The recoil ejection of Br from the surface of clean Si(100)-p(2×2) buckled-dimer surface after addition of 8.5 Br atoms per nm² (1.18 nm² slab at 0 K, outermost Br launched along the outward normal, 1 bond to substrate Si) was studied in r2SCAN (remark: Bader's method divides the host's own bonds unreliably), where its average Bader charge on the bonded Si neighbours prior to recoil equals 1.78 e.